Calculated properties

At the RPBE//rev-vdW-DF2 level, the elementary step CH3CH2CH2CH2* + * → CH3CH2CHCH2* + H* on Mo(110) (remark: not checked against measurements) shows a ΔE_r (each adsorbed species calculated separately) of -0.30 eV.
At the r2SCAN+rVV10 level, the etch step *RuO + *O → RuO2(g) (the Ru is an adatom, and takes O from the terrace) on Ru(0001) + 4.0 O nm⁻² (terrace) (1.01 nm² supercell) (remark: not checked against measurements; a structure isn't fully relaxed) shows a ΔE_rxn with the product adsorbed in its lowest-energy form found of -0.60 eV.
At the r2SCAN+rVV10//rev-vdW-DF2 level, the elementary step CH3CH(CH3)OH* + * → CH3CH(CH3)O* + H* on Rh(111) (remark: not checked against measurements; the slab's lower magnetic state isn't used) shows a ΔE_r (each adsorbed species calculated separately) of -0.42 eV.
According to rev-vdW-DF2, the reaction AlHCl2* → AlHCl* + Cl* on Al/Ir-terminated IrAl(110) (remark: this method puts whole depositions too far uphill; a bond is so stretched that an adsorbate may be little more than its pieces) has a ΔE_r (each adsorbed species calculated separately) of 0.27 eV.
According to RPBE//rev-vdW-DF2, HF* dissociation to F* and H* on δ-Ni2Si(100) with Ni termination (indexed with b < a < c) (remark: not checked against measurements) has a ΔE_r (each adsorbed species calculated separately) of -0.70 eV.
At the r2SCAN+rVV10 level, the reaction O-SiH2(NEt2)* → O-SiH2(NHEt)* + CH2=CH2 (alkene elimination; following O-H* + SiH2(NEt2)2 → O-SiH2(NEt2)* + HNEt2; the grafted Si is bonded to one O of the surface) on silanol-terminated SiO2(101) in the α-cristobalite structure, α_OH = 4.9 OH/nm² (single silanols only) (1.63 nm² supercell) (remark: not checked against measurements) shows a reaction energy to the separated products of 0.89 eV, an E_rxn, adsorbed final state, no desorption of 0.92 eV and a ΔE_des of the gaseous product of -0.03 eV.
At the r2SCAN+rVV10 level, the reaction Ru(tmm)(CO)3 → Ru(tmm)(CO)2* + CO* (Ru(tmm)(CO)3 = tricarbonyl(trimethylenemethane)ruthenium) at a full inhibitor layer of benzenethiol (bound by PhSH → C6H5S* + ½ H2; 2.8 per nm²), less one molecule per cell, on clean TiN(100) surface (surface cell area 1.78 nm²) (remark: not checked against measurements) shows a reaction energy before product desorption, relative to the separated reactants of -0.85 eV.
At the rev-vdW-DF2//r2SCAN+rVV10 level, the etch step (*Si)SiF3 → *SiF + SiF2(g) (SiF2 leaving) on Si(111), with one H on each top Si atom (1.15 nm² cell) (remark: not checked against measurements) shows an energy of reaction to the adsorbed products, desorption energy not included of 1.75 eV.